Computed values

| Formula | Case | Method | Smallest H-acceptor separation among surface-donated O-H···N hydrogen bonds [angstrom] | Largest-magnitude change in N-O bond length on adsorption (signed) [angstrom] | Maximum change in N–N bond length upon adsorption [angstrom] |
|---|---|---|---|---|---|
| N2O adsorbed on α-cristobalite SiO2(101) with 4.9 single silanols per nm² | coverage 0.61 per nm², intact | r2SCAN+rVV10 | 2.28 | -0.003 | -0.001 |